Relaxed structures from a DFT study of the reaction Co(tmeda)Cl2* → Co(tmeda)Cl* + Cl* on Si-terminated CoSi2(111) precovered with 8.1 Cl per nm²

They can include metastable forms and reference structures, such as a clean host or a free molecule. Learned potentials proposed many of the starting structures, and made any amorphous part.

A slab (Cl12Co48Si96), relaxed in rev-vdW-DF2 with the first 72 atoms held:
156
Lattice="13.1029 0 0 -6.5515 11.3475 0 0 0 32.5" pbc="T T F"
Si 4.368 0 6
Si 10.919 0 6
Si 1.092 1.891 6
Si 7.643 1.891 6
Si -2.184 3.783 6
Si 4.368 3.783 6
Si 1.092 5.674 6
Si 7.643 5.674 6
Si -2.184 7.565 6
Si 4.368 7.565 6
Si -5.46 9.456 6
Si 1.092 9.456 6
Co 2.184 0 6.772
Co 8.735 0 6.772
Co -1.092 1.891 6.772
Co 5.46 1.891 6.772
Co 2.184 3.783 6.772
Co 8.735 3.783 6.772
Co -1.092 5.674 6.772
Co 5.459 5.674 6.772
Co -4.368 7.565 6.772
Co 2.184 7.565 6.772
Co -1.092 9.456 6.772
Co 5.459 9.456 6.772
Si 0 0 7.544
Si 6.551 0 7.544
Si 3.276 1.891 7.544
Si 9.827 1.891 7.544
Si 0 3.783 7.544
Si 6.551 3.783 7.544
Si -3.276 5.674 7.544
Si 3.276 5.674 7.544
Si 0 7.565 7.544
Si 6.551 7.565 7.544
Si -3.276 9.456 7.544
Si 3.276 9.456 7.544
Si 2.184 0 9.088
Si 8.735 0 9.088
Si -1.092 1.891 9.088
Si 5.46 1.891 9.088
Si 2.184 3.783 9.088
Si 8.735 3.783 9.088
Si -1.092 5.674 9.088
Si 5.459 5.674 9.088
Si -4.368 7.565 9.088
Si 2.184 7.565 9.088
Si -1.092 9.456 9.088
Si 5.459 9.456 9.088
Co 0 0 9.861
Co 6.551 0 9.861
Co 3.276 1.891 9.861
Co 9.827 1.891 9.861
Co 0 3.783 9.861
Co 6.551 3.783 9.861
Co -3.276 5.674 9.861
Co 3.276 5.674 9.861
Co 0 7.565 9.861
Co 6.551 7.565 9.861
Co -3.276 9.456 9.861
Co 3.276 9.456 9.861
Si 4.368 0 10.633
Si 10.919 0 10.633
Si 1.092 1.891 10.633
Si 7.643 1.891 10.633
Si -2.184 3.783 10.633
Si 4.368 3.783 10.633
Si 1.092 5.674 10.633
Si 7.643 5.674 10.633
Si -2.184 7.565 10.633
Si 4.368 7.565 10.633
Si -5.46 9.456 10.633
Si 1.092 9.456 10.633
Si 0.001 0.001 12.135
Si 6.552 0.001 12.135
Si 3.276 1.893 12.135
Si 9.828 1.893 12.135
Si 0.001 3.784 12.135
Si 6.552 3.784 12.135
Si -3.275 5.675 12.135
Si 3.276 5.675 12.135
Si 0.001 7.566 12.135
Si 6.552 7.566 12.135
Si -3.275 9.458 12.135
Si 3.276 9.458 12.135
Co 4.373 0.01 13.017
Co 10.925 0.01 13.017
Co 1.097 1.901 13.017
Co 7.649 1.901 13.017
Co -2.178 3.792 13.018
Co 4.373 3.792 13.017
Co 1.097 5.683 13.017
Co 7.649 5.683 13.017
Co -2.178 7.574 13.017
Co 4.373 7.575 13.017
Co -5.454 9.466 13.017
Co 1.097 9.466 13.018
Si 5.459 1.89 13.548
Si 12.01 1.89 13.548
Si 2.183 3.781 13.548
Si 8.734 3.781 13.548
Si -1.093 5.672 13.549
Si 5.459 5.672 13.548
Si 2.183 7.563 13.548
Si 8.734 7.563 13.548
Si -1.093 9.455 13.548
Si 5.459 9.455 13.548
Si -4.369 11.346 13.548
Si 2.183 11.346 13.548
Si 0.657 1.138 15.296
Si 7.209 1.138 15.296
Si 3.933 3.029 15.296
Si 10.484 3.029 15.296
Si 0.657 4.921 15.296
Si 7.208 4.921 15.296
Si -2.619 6.812 15.296
Si 3.933 6.812 15.296
Si 0.657 8.703 15.296
Si 7.209 8.703 15.296
Si -2.619 10.594 15.296
Si 3.933 10.594 15.296
Co 5.015 1.122 15.61
Co 11.567 1.122 15.61
Co 1.739 3.013 15.61
Co 8.291 3.013 15.609
Co -1.536 4.904 15.61
Co 5.015 4.904 15.61
Co 1.739 6.795 15.61
Co 8.291 6.795 15.61
Co -1.536 8.687 15.61
Co 5.015 8.687 15.61
Co -4.812 10.578 15.61
Co 1.739 10.578 15.61
Si 2.827 1.114 16.631
Si 9.378 1.114 16.631
Si -0.449 3.005 16.631
Si 6.103 3.005 16.631
Si 2.827 4.897 16.631
Si 9.378 4.897 16.631
Si -0.449 6.788 16.631
Si 6.103 6.788 16.631
Si -3.724 8.679 16.631
Si 2.827 8.679 16.631
Si -0.449 10.57 16.631
Si 6.103 10.57 16.631
Cl 2.853 1.159 18.692
Cl 9.404 1.159 18.692
Cl -0.423 3.05 18.692
Cl 6.129 3.05 18.692
Cl 2.853 4.941 18.692
Cl 9.403 4.941 18.692
Cl -0.423 6.832 18.692
Cl 6.128 6.833 18.692
Cl -3.699 8.724 18.692
Cl 2.853 8.724 18.692
Cl -0.423 10.615 18.692
Cl 6.129 10.615 18.692
